Computed values

At the LAK level, In2GaAl3N6 (P31m) shows a calculated VBM–CBM gap of 2.2 eV.

According to PBEsol, a tellurium-for-iodine substitution (TeI) in matlockite-type BaFI (P4/nmm) (1-in-8 replacement) has a total spin magnetic moment of the cell of 1 μ_B and a largest on-site spin moment of 0.331 μ_B.

According to PBE, the (11-20) surface of In2GaAs2Sb (P3m1) (film thickness 6.5 Å) has an ionization potential (IP) of 4.8 eV.

According to PBE, the (0001) surface of β-MoSi2 (film thickness 8.8 Å) (remark: doubtful: it includes the strain energy of another functional's geometry) has a surface formation energy of 2.0 J/m^2.

At the PBEsol+D3(BJ) level, stannite Cu2ZnGeSe4 shows a calculated E_gap (HOMO-LUMO) of 0.000 eV.

At the PBE+D3(BJ) level, ordered InAs0.5P0.5 (P-4m2) shows a largest normal-mode wavenumber at the simulation cell's Brillouin-zone center of 307.9 cm^-1.

According to GFN1-xTB (tight binding), SnGeSi10 (P1) has a mean atomic volume of 23 Å³ per atom.

At the MACE-MPA-0+D3(BJ) (machine-learned potential) level, Sn3ZnO4 (Pmm2) (remark: without LO-TO splitting) shows a highest-frequency Γ mode without LO–TO splitting of 529 cm^-1.